splitting of surface-bound N₂O into surface-bound NO and N on the iridium (111) surface already carrying 1.9 ethylcyclopentadienyl ligands per square nanometer, in-plane cell area 1.61 nm²
functional: harmonic transition-state theory on RPBE//rev-vdW-DF2
remark: the reactant is unbound in this method, so this means little
log10 kf(200 °C) in s⁻¹: 6.0
log10 kf(300 °C) in s⁻¹: 7.3
log10 kf(400 °C) in s⁻¹: 8.2

the reaction Rh(MeCp)(chd)* → Rh(chd)* + (MeCp)* on Rh(111) precovered with 1.3 (MeCp) per nm², 1.57 nm² cell, chd: 1,3-cyclohexadiene
functional: harmonic transition-state theory on r2SCAN+rVV10//rev-vdW-DF2
remark: the same calculation in rev-vdW-DF2 missed its lab check on clean surfaces' barriers; the saddle is mainly another motion than the bond's breaking; the slab's lower magnetic state isn't used; may be too fast, as any rise to the separated fragments isn't counted
log10 kf(200 °C) in s⁻¹: 6.4
log10 kf(300 °C) in s⁻¹: 7.3
log10 kf(400 °C) in s⁻¹: 7.9

the reaction cyclo[C(CH2)CHCHCHCH]* → cyclo[C(CH)CHCHCHCH]* + H* on Si-terminated HfSi(210) (axes b < c < a)
functional: harmonic transition-state theory on RPBE//rev-vdW-DF2
log10 kf(200 °C) in s⁻¹: 0.2
log10 kf(300 °C) in s⁻¹: 2.4
log10 kf(400 °C) in s⁻¹: 4.0
log10 of the reverse rate constant in s⁻¹ at 300 °C, per site at unit coverages: 7.4
log10 of the reactive sticking coefficient at 300 °C: -6.1

decomposition of surface-bound MoO₂Br₂ to surface-bound MoO₂Br and Br on Si-terminated Mo₃Si(110) bearing an Br precoverage of 7.4 per nm², in-plane cell area 1.35 nm²
functional: harmonic transition-state theory on rev-vdW-DF2
remark: this method missed its lab check on clean surfaces' barriers; only an estimate, as no saddle converged; may be too fast, as any rise to the separated fragments isn't counted
log10 kf(200 °C) in s⁻¹: -4.4
log10 kf(300 °C) in s⁻¹: -1.9
log10 kf(400 °C) in s⁻¹: -0.1
log10(sr) at 300 °C, with sr the reactive sticking coefficient without blocking by the layer: -16.0

reaction SiH3N(CH3)2* → N(CH3)2* + SiH3* on Si-terminated MnP-type RhSi(011) (axes b < a < c) precovered with 3.8 CH2CHCH2 per nm², in-plane cell area 1.58 nm²
functional: harmonic transition-state theory on RPBE//rev-vdW-DF2
remark: the layer rearranges into a higher form than its reference, and a lower one may exist; an adsorbed state may be short-lived; it may split as it lands; the layer has a lower arrangement that the search missed; only an estimate, as no saddle converged; may be too fast, as any rise to the separated fragments isn't counted; the reactant is unbound in this method, so this means little
log10 kf(200 °C) in s⁻¹: 8.9
log10 kf(300 °C) in s⁻¹: 9.6
log10 kf(400 °C) in s⁻¹: 10.1

reaction Al(CH3CH(CH2)CH3)2(dmap)* → Al(CH3CH(CH2)CH3)2* + dmap* on Al-terminated NiAl(100), dmap: 1-dimethylamino-2-propoxide
functional: harmonic transition-state theory on r2SCAN+rVV10//rev-vdW-DF2
remark: the same calculation in rev-vdW-DF2 missed its lab check on barriers
log10 kf(200 °C) in s⁻¹: 5.4
log10 kf(300 °C) in s⁻¹: 6.9
log10 kf(400 °C) in s⁻¹: 8.0
log10 of the reverse rate constant in s⁻¹ at 300 °C, per site at unit coverages: 4.9
log10 of the reactive sticking coefficient at 300 °C: 0.0

the reaction CH3CHNCH3* → CH3CNCH3* + H* on Al/Cu-terminated η2-CuAl(001) (axes b < c < a)
functional: harmonic transition-state theory on r2SCAN+rVV10//rev-vdW-DF2
remark: the same calculation in rev-vdW-DF2 missed its lab check on barriers
log10 kf(200 °C) in s⁻¹: 9.5
log10 kf(300 °C) in s⁻¹: 10.2
log10 kf(400 °C) in s⁻¹: 10.7
log10 of the reverse rate constant in s⁻¹ at 300 °C, per site at unit coverages: 9.0
log10 of the reactive sticking coefficient at 300 °C: 0.0

the reaction SiH2Cl2* → SiH2Cl* + Cl* on Si-terminated TaSi2(10-12) precovered with 6.5 I per nm², 1.53 nm² cell
functional: harmonic transition-state theory on optB88-vdW//rev-vdW-DF2
remark: the same calculation in rev-vdW-DF2 missed its lab check on clean surfaces' barriers; the surface itself rearranges; an adsorbed state may be short-lived; it may split as it lands; the layer rearranges into a higher form than its reference, and a lower one may exist; the search may have missed a lower arrangement of the layer
log10 kf(200 °C) in s⁻¹: -10.8
log10 kf(300 °C) in s⁻¹: -7.0
log10 kf(400 °C) in s⁻¹: -4.3

Si₂H₆* → SiH₃SiH₂* + H* on the Ni-terminated δ-Ni₂Si(100) surface (b < a < c setting) with 5.7 Cl/nm² preadsorbed, in-plane cell area 1.05 nm²
functional: harmonic transition-state theory on rev-vdW-DF2
remark: this method missed its lab check on clean surfaces' barriers; the layer rearranges into a higher form than its reference, and a lower one may exist; it may split as it lands; the barrier may be too high, as the path starts above the reactants' lowest state; the saddle has no imaginary mode on a rigid slab
log10 kf(200 °C) in s⁻¹: 7.6
log10 kf(300 °C) in s⁻¹: 8.4
log10 kf(400 °C) in s⁻¹: 8.9

reaction Ta((CH3)3CN)(N(CH3)2)N* + H* → Ta((CH3)3CN)N* + HN(CH3)2* on N-terminated ε-TaN(10-11)
functional: harmonic transition-state theory on optB88-vdW//rev-vdW-DF2
remark: the same calculation in rev-vdW-DF2 missed its lab check on barriers; the saddle is only one stage's, and another may be higher; DFT didn't follow the whole path
log10 of the forward reaction rate per site in s⁻¹ at unit coverages and 200 °C: -12.7
log10 of the forward reaction rate per site in s⁻¹ at unit coverages and 300 °C: -8.0
log10 of the forward reaction rate per site in s⁻¹ at unit coverages and 400 °C: -4.8
log10 of the reverse rate constant in s⁻¹ at 300 °C, per site at unit coverages: 1.8

the reaction Hacac* → acac* + H* on Al/Cu-terminated θ-CuAl2(101), Hacac: acetylacetone (enol), acac: acetylacetonate
functional: harmonic transition-state theory on r2SCAN+rVV10//rev-vdW-DF2
remark: the same calculation in rev-vdW-DF2 missed its lab check on barriers
log10 kf(200 °C) in s⁻¹: 11.5
log10 kf(300 °C) in s⁻¹: 11.9
log10 kf(400 °C) in s⁻¹: 12.2
log10 of the reverse rate constant in s⁻¹ at 300 °C, per site at unit coverages: 0.4
log10 of the reactive sticking coefficient at 300 °C: 0.0

the reaction AlH3(N(CH3)3)* → AlH3* + N(CH3)3* on Al-terminated RuAl(100) precovered with 1.9 chd per nm², 1.61 nm² cell, chd: 1,3-cyclohexadiene
functional: harmonic transition-state theory on RPBE//rev-vdW-DF2
remark: only an estimate, as no saddle converged; may be too fast, as any rise to the separated fragments isn't counted
log10 kf(200 °C) in s⁻¹: 10.5
log10 kf(300 °C) in s⁻¹: 11.2
log10 kf(400 °C) in s⁻¹: 11.7
log10(sr) at 300 °C, with sr the reactive sticking coefficient without blocking by the layer: 0.0

c-[CCHCHCHCH]* → CHCHCHCHC* on Pt(111)
functional: harmonic transition-state theory on RPBE//rev-vdW-DF2
log10 kf(200 °C) in s⁻¹: 1.0
log10 kf(300 °C) in s⁻¹: 3.2
log10 kf(400 °C) in s⁻¹: 4.7
decadic logarithm of the backward rate coefficient in s⁻¹ at 300 °C: -0.9

reaction SiN(CH3)2* + H* → HN(CH3)2* + Si* on Si/Ti-terminated Ti5Si3(0001)
functional: harmonic transition-state theory on r2SCAN+rVV10//rev-vdW-DF2
remark: the same calculation in rev-vdW-DF2 missed its lab check on barriers; run without spin, with rev-vdW-DF2's change with spin added; the program warned about an electronic state; the saddle is only one stage's, and another may be higher; a much lower path may exist; DFT didn't follow the whole path
log10 of the forward reaction rate per site in s⁻¹ at unit coverages and 200 °C: -13.4
log10 of the forward reaction rate per site in s⁻¹ at unit coverages and 300 °C: -8.7
log10 of the forward reaction rate per site in s⁻¹ at unit coverages and 400 °C: -5.4
log10 of the reverse rate constant in s⁻¹ at 300 °C, per site at unit coverages: 3.7

reaction WCp2* + H* → W(Cp)* + CpH* on W(110)
functional: harmonic transition-state theory on r2SCAN+rVV10//rev-vdW-DF2
remark: the same calculation in rev-vdW-DF2 missed its lab check on barriers; an adsorbate's ring lies on the surface, and has nearly left its metal; the saddle is only one stage's, and another may be higher; DFT didn't follow the whole path
log10 of the forward reaction rate per site in s⁻¹ at unit coverages and 200 °C: -12.2
log10 of the forward reaction rate per site in s⁻¹ at unit coverages and 300 °C: -7.9
log10 of the forward reaction rate per site in s⁻¹ at unit coverages and 400 °C: -4.8

the reaction Si2Cl6* → 2 SiCl3* on Si-terminated IrSi(011) (axes b < a < c) precovered with 7.6 Si per nm², 1.57 nm² cell
functional: harmonic transition-state theory on r2SCAN+rVV10//rev-vdW-DF2
remark: the same calculation in rev-vdW-DF2 missed its lab check on clean surfaces' barriers; only an estimate, as no saddle converged; may be too fast, as any rise to the separated fragments isn't counted
log10 kf(200 °C) in s⁻¹: -0.8
log10 kf(300 °C) in s⁻¹: 1.7
log10 kf(400 °C) in s⁻¹: 3.4
log10 of the reactive sticking coefficient at 300 °C: -10.4

Rh(CH₂CHCH₂)(CO)₂* + H* → Rh(CO)₂* + CH₃CHCH₂* on Al/Rh-terminated RhAl(110) with 7.9 H/nm² precoverage, in-plane cell area 1.01 nm²
functional: harmonic transition-state theory on RPBE//rev-vdW-DF2
remark: the barrier may be too low, as DFT didn't follow the whole path; DFT didn't follow the whole path; may be too fast, as any rise to the separated fragments isn't counted
log10 of the forward reaction rate per site in s⁻¹ at unit coverages and 200 °C: 2.3
log10 of the forward reaction rate per site in s⁻¹ at unit coverages and 300 °C: 4.2
log10 of the forward reaction rate per site in s⁻¹ at unit coverages and 400 °C: 5.5

reaction SiCH3* → CH3* + Si* on Si-terminated NbSi2(10-12) precovered with 9.8 C per nm², in-plane cell area 1.53 nm²
functional: harmonic transition-state theory on r2SCAN+rVV10//rev-vdW-DF2
remark: the same calculation in rev-vdW-DF2 missed its lab check on clean surfaces' barriers; the surface itself rearranges; the layer rearranges into a lower form than its reference; the layer has a lower arrangement that the search missed; counts from the reactant's rearranged layer; the top may be too high, as its layer is in a higher form than the reactant's; the search may have missed a lower arrangement of the layer; may include a further rebuilding of the surface; the layer is metastable
log10 kf(200 °C) in s⁻¹: -6.6
log10 kf(300 °C) in s⁻¹: -3.2
log10 kf(400 °C) in s⁻¹: -0.9

the reaction SiH2I2* → SiHI2* + H* on Si-terminated tetragonal MoSi2(112) precovered with 14.5 F per nm², 1.24 nm² cell
functional: harmonic transition-state theory on RPBE//rev-vdW-DF2
remark: the surface itself rearranges; an adsorbed state may be short-lived; the layer has a lower arrangement that the search missed; the layer rearranges into a higher form than its reference, and a lower one may exist; may include a further rebuilding of the surface; the reactant is unbound in this method, so this means little
log10 kf(200 °C) in s⁻¹: -10.0
log10 kf(300 °C) in s⁻¹: -6.1
log10 kf(400 °C) in s⁻¹: -3.3

elementary step SiCl₄* → SiCl₃* + Cl* on the Si-terminated (111) surface of CoSi₂ at a preadsorbed Si coverage of 16.1 nm⁻², in-plane cell area 1.12 nm²
functional: harmonic transition-state theory on optB88-vdW//rev-vdW-DF2
remark: the same calculation in rev-vdW-DF2 missed its lab check on clean surfaces' barriers; may be too fast, as any rise to the separated fragments isn't counted
log10 kf(200 °C) in s⁻¹: 4.3
log10 kf(300 °C) in s⁻¹: 5.7
log10 kf(400 °C) in s⁻¹: 6.7
log10 of the reactive sticking coefficient at 300 °C: -6.2

bond scission in Mo(NH₃)(PF₃)₅* to give Mo(NH₃)(PF₃)₄* and PF₃* on a β-Mo₂N(001) slab terminated by Mo and N atoms
functional: harmonic transition-state theory on rev-vdW-DF2
remark: this method missed its lab check on barriers; a lower path, on which other bonds change too, may exist; only an estimate, as no saddle converged
log10 kf(200 °C) in s⁻¹: 0.7
log10 kf(300 °C) in s⁻¹: 3.1
log10 kf(400 °C) in s⁻¹: 4.8
log10 of the reverse rate constant in s⁻¹ at 300 °C, per site at unit coverages: -11.8

AlH₃(a) → AlH₂(a) + H(a) on the Al-terminated (101̄1) face of Ni₂Al₃
functional: harmonic transition-state theory on RPBE//rev-vdW-DF2
log10 kf(200 °C) in s⁻¹: 10.6
log10 kf(300 °C) in s⁻¹: 11.2
log10 kf(400 °C) in s⁻¹: 11.7
log10 of the reverse rate constant in s⁻¹ at 300 °C, per site at unit coverages: 10.3
log10 of the reactive sticking coefficient at 300 °C: 0.0

reaction Zr(C2H4)Cp2Cl* → ZrCp2Cl* + C2H4* on Al-terminated D023-ZrAl3(110)
functional: harmonic transition-state theory on rev-vdW-DF2
remark: this method missed its lab check on barriers; a lower path, on which other bonds change too, may exist; the barrier may be far too high, as the path may not begin at the reactant's lowest pose
log10 kf(200 °C) in s⁻¹: 6.1
log10 kf(300 °C) in s⁻¹: 7.2
log10 kf(400 °C) in s⁻¹: 7.9
log10 of the reverse rate constant in s⁻¹ at 300 °C, per site at unit coverages: 2.0

dissociation of cyclo[C(CH₃)(SiH₂)CHCHCHCH]* into cyclo[C(CH₃)(SiH)CHCHCHCH]* and H* on Sc/Si-terminated ScSi(010) (c < a < b setting)
functional: harmonic transition-state theory on optB88-vdW//rev-vdW-DF2
remark: the same calculation in rev-vdW-DF2 missed its lab check on barriers
log10 kf(200 °C) in s⁻¹: 7.8
log10 kf(300 °C) in s⁻¹: 8.8
log10 kf(400 °C) in s⁻¹: 9.5
log10 of the reverse rate constant in s⁻¹ at 300 °C, per site at unit coverages: 7.6